compound  symmetry  system  functional  calculated ε(lowest unoccupied) − ε(highest occupied) [eV]
tetragonal MgZn<sub>7</sub>O<sub>8</sub>  I-42m  phosphorus incorporated on the oxygen sublattice (P<sub>O</sub>) (next to 4 Zn), substituted fraction x = 1/16  r²SCAN  0.000